1. Ca4(CN2)N2 [Pnma], (102) surface, ending in N (out of CaN2) over C (out of CaC), Ca (out of CaC), CaN, CaCN2, CaN (out of CaN2) and N, from the bulk band edges: r2SCAN valence band maximum below the vacuum level 3.75 eV
2. CrF3 [R-3c, no. 167], (11-20)-oriented surface, terminated by 2 F over F, from the bulk band edges: HSE06 valence band maximum below the vacuum level 10.22 eV